DFT-r2SCAN predicts that O interstitial defect in the vicinity of the orthorhombic HfO2(100)/a-SiO2 interface (depth of 6.2 Å in amorphous SiO2 from interface 2, 2 Si neighbor(s) in charge state 0, 2 Si neighbor(s) in charge state -2) (remark: one site in one model; a metastable level in HSE06; the defect moves or rebonds away from this site; its depth differs with its charge; the same calculation in HSE06 missed its lab check) has a thermodynamic transition level (0/-1) with respect to the valence band maximum of orthorhombic HfO2 of 2.20 eV and a thermodynamic transition level (-1/-2) with respect to the valence band maximum of orthorhombic HfO2 of 1.76 eV.